DFT results

1. hexagonal ScInS2 (P6_3/mmc): r2SCAN meta-GGA high-frequency relative permittivity 9.70, ε0 − ε∞ 50.8, optical refractive index 3.11, refractive index anisotropy (Δn) 0.133, normal-incidence reflectance below the band gap 0.264, optical polarizability 16.0 Å³ per formula unit
2. Ca2ZrMoO6 (P21/c): r2SCAN+U and HSE06 high-frequency relative permittivity 4.75, ε0 − ε∞ 21.4, optical refractive index 2.18, refractive index anisotropy (Δn) 0.052, normal-incidence reflectance below the band gap 0.138, optical polarizability 16.5 Å³ per formula unit
3. trigonal Ba2PdPtO6 (P-3m1): r2SCAN meta-GGA (remark: has imaginary modes) high-frequency relative permittivity 5.11, optical refractive index 2.26, refractive index anisotropy (Δn) 0.617, normal-incidence reflectance below the band gap 0.149, optical polarizability 20.8 Å³ per formula unit, maximum polar-mode LO frequency ωLO 600 cm-1
4. BaSrSn (Pnma): r2SCAN meta-GGA high-frequency relative permittivity 15.8, ε0 − ε∞ 11.0, optical refractive index 3.98, refractive index anisotropy (Δn) 0.092, normal-incidence reflectance below the band gap 0.358, optical polarizability 24.5 Å³ per formula unit
5. tetragonal CsRb2PdF5 (P4/mbm): r2SCAN meta-GGA high-frequency relative permittivity 2.38, ε0 − ε∞ 6.39, optical refractive index 1.54, refractive index anisotropy (Δn) 0.018, normal-incidence reflectance below the band gap 0.045, optical polarizability 13.7 Å³ per formula unit
6. SnSbO4 (Cmmm): r2SCAN meta-GGA high-frequency relative permittivity 6.32, ε0 − ε∞ 20.1, optical refractive index 2.51, refractive index anisotropy (Δn) 0.424, normal-incidence reflectance below the band gap 0.186, optical polarizability 11.7 Å³ per formula unit
7. orthorhombic AgScHfS4 (Imma): r2SCAN meta-GGA high-frequency relative permittivity 7.66, ε0 − ε∞ 12.7, optical refractive index 2.77, refractive index anisotropy (Δn) 0.072, normal-incidence reflectance below the band gap 0.220, optical polarizability 25.2 Å³ per formula unit
8. tetragonal Zr2Pt2AlSb (I-42d): HSE06 hybrid DFT high-frequency relative permittivity 14.9, optical refractive index 3.86, refractive index anisotropy (Δn) 0.014, normal-incidence reflectance below the band gap 0.347, optical polarizability 24.6 Å³ per formula unit
9. monoclinic iron monoxide (FeO) (C2/m): HSE06 hybrid DFT high-frequency relative permittivity 4.77, optical refractive index 2.18, refractive index anisotropy (Δn) 0.065, normal-incidence reflectance below the band gap 0.138, optical polarizability 2.76 Å³ per formula unit [lab value: FeO (rocksalt, Fm-3m): electronic permittivity = 9.6 (nonstoichiometric Fe1-xO, infrared); FeO (wuestite, Fm-3m): refractive index = 2.3 (at 589 nm)]
10. tetragonal Cu2ZnHfS4 (I-42m): r2SCAN meta-GGA high-frequency relative permittivity 7.48, ε0 − ε∞ 2.58, optical refractive index 2.73, refractive index anisotropy (Δn) 0.086, normal-incidence reflectance below the band gap 0.216, optical polarizability 25.7 Å³ per formula unit
11. monoclinic Cu2AsPO7 (Cm): HSE06 hybrid DFT high-frequency relative permittivity 3.28, optical refractive index 1.81, refractive index anisotropy (Δn) 0.146, normal-incidence reflectance below the band gap 0.083, optical polarizability 13.2 Å³ per formula unit
12. BaCuTe2O7 (Ama2): r2SCAN and HSE06 high-frequency relative permittivity 4.00, ε0 − ε∞ 9.59, optical refractive index 2.00, refractive index anisotropy (Δn) 0.244, normal-incidence reflectance below the band gap 0.111, optical polarizability 18.5 Å³ per formula unit
13. tetragonal CaAg2F12 (P-4m2): HSE06 hybrid DFT high-frequency relative permittivity 2.85, optical refractive index 1.69, refractive index anisotropy (Δn) 0.040, normal-incidence reflectance below the band gap 0.066, optical polarizability 20.5 Å³ per formula unit
14. Ga2SeS2 (I41md): r2SCAN and r2SCAN+rVV10 high-frequency relative permittivity 5.10, ε0 − ε∞ 2.54, optical refractive index 2.26, refractive index anisotropy (Δn) 0.068, normal-incidence reflectance below the band gap 0.149, optical polarizability 16.8 Å³ per formula unit
15. rhombohedral In6ReO12 (R-3): r2SCAN and HSE06 high-frequency relative permittivity 4.77, ε0 − ε∞ 22.4, optical refractive index 2.18, refractive index anisotropy (Δn) 0.065, normal-incidence reflectance below the band gap 0.138, optical polarizability 31.1 Å³ per formula unit
16. orthorhombic Lu2WO6 (P2_12_12_1): r2SCAN meta-GGA high-frequency relative permittivity 4.46, ε0 − ε∞ 13.6, optical refractive index 2.11, refractive index anisotropy (Δn) 0.036, normal-incidence reflectance below the band gap 0.128, optical polarizability 14.3 Å³ per formula unit
17. BaFe3(PO4)3 (Imma): HSE06 hybrid DFT high-frequency relative permittivity 3.20, optical refractive index 1.79, refractive index anisotropy (Δn) 0.058, normal-incidence reflectance below the band gap 0.080, optical polarizability 24.0 Å³ per formula unit
18. orthorhombic AlCrS3 (Cmc2_1): HSE06 hybrid DFT high-frequency relative permittivity 6.19, optical refractive index 2.49, refractive index anisotropy (Δn) 0.348, normal-incidence reflectance below the band gap 0.182, optical polarizability 14.6 Å³ per formula unit
19. cubic RhPSe (P2_13): HSE06 hybrid DFT high-frequency relative permittivity 15.5, optical refractive index 3.94, refractive index anisotropy (Δn) 0.000, normal-incidence reflectance below the band gap 0.354, optical polarizability 9.78 Å³ per formula unit
20. Bi14Mo5O36 (C2): r2SCAN meta-GGA high-frequency relative permittivity 5.34, ε0 − ε∞ 32.0, optical refractive index 2.31, refractive index anisotropy (Δn) 0.013, normal-incidence reflectance below the band gap 0.157, optical polarizability 118 Å³ per formula unit
21. orthorhombic magnesium hydroxide fluoride (Mg(OH)F) (Pnma): HSE06 hybrid DFT high-frequency relative permittivity 2.19, optical refractive index 1.48, refractive index anisotropy (Δn) 0.007, normal-incidence reflectance below the band gap 0.037, optical polarizability 2.44 Å³ per formula unit
22. triclinic Sr2Co3O8 (P-1): HSE06 hybrid DFT high-frequency relative permittivity 5.83, optical refractive index 2.41, refractive index anisotropy (Δn) 0.656, normal-incidence reflectance below the band gap 0.172, optical polarizability 23.0 Å³ per formula unit
23. rhombohedral Ba3Cr2S6 (R-3c): r2SCAN and PBEsol+U high-frequency relative permittivity 7.56, ε0 − ε∞ 8.43, optical refractive index 2.75, refractive index anisotropy (Δn) 0.387, normal-incidence reflectance below the band gap 0.218, optical polarizability 43.0 Å³ per formula unit
24. triclinic Pb3FeF9·H2O (P-1): HSE06 hybrid DFT high-frequency relative permittivity 2.97, optical refractive index 1.72, refractive index anisotropy (Δn) 0.019, normal-incidence reflectance below the band gap 0.071, optical polarizability 20.3 Å³ per formula unit
25. trigonal barium nickel tantalate (Ba3NiTa2O9) (P-3m1): HSE06 hybrid DFT high-frequency relative permittivity 4.34, optical refractive index 2.08, refractive index anisotropy (Δn) 0.015, normal-incidence reflectance below the band gap 0.123, optical polarizability 25.6 Å³ per formula unit
26. Ag2MnF6 (P42/mnm): r2SCAN+U and HSE06 (remark: has imaginary modes) high-frequency relative permittivity 3.21, ε0 − ε∞ 2.81, optical refractive index 1.79, refractive index anisotropy (Δn) 0.059, normal-incidence reflectance below the band gap 0.080, optical polarizability 13.3 Å³ per formula unit
27. tetragonal Cs3PtH5 (P4/mbm): HSE06 hybrid DFT high-frequency relative permittivity 3.14, optical refractive index 1.77, refractive index anisotropy (Δn) 0.053, normal-incidence reflectance below the band gap 0.078, optical polarizability 20.6 Å³ per formula unit
28. Y2ZrO5 (Pnma): HSE06 hybrid DFT high-frequency relative permittivity 4.38, optical refractive index 2.09, refractive index anisotropy (Δn) 0.056, normal-incidence reflectance below the band gap 0.125, optical polarizability 11.9 Å³ per formula unit
29. cubic stannic selenite (Sn(SeO3)2) (Pa-3): r2SCAN meta-GGA high-frequency relative permittivity 3.24, ε0 − ε∞ 3.25, optical refractive index 1.80, refractive index anisotropy (Δn) 0.000, normal-incidence reflectance below the band gap 0.082, optical polarizability 14.2 Å³ per formula unit
30. BiRuO4 (Pc): r2SCAN and PBEsol+U high-frequency relative permittivity 19.1, ε0 − ε∞ 37.4, optical refractive index 4.37, refractive index anisotropy (Δn) 1.317, normal-incidence reflectance below the band gap 0.394, optical polarizability 15.5 Å³ per formula unit
31. Ba2CoTeO6 (Fm-3m): HSE06 hybrid DFT high-frequency relative permittivity 4.06, optical refractive index 2.01, refractive index anisotropy (Δn) 0.000, normal-incidence reflectance below the band gap 0.113, optical polarizability 16.3 Å³ per formula unit
32. triclinic ZnIn2TeS3 (P1): HSE06 hybrid DFT high-frequency relative permittivity 6.09, optical refractive index 2.47, refractive index anisotropy (Δn) 0.038, normal-incidence reflectance below the band gap 0.179, optical polarizability 27.5 Å³ per formula unit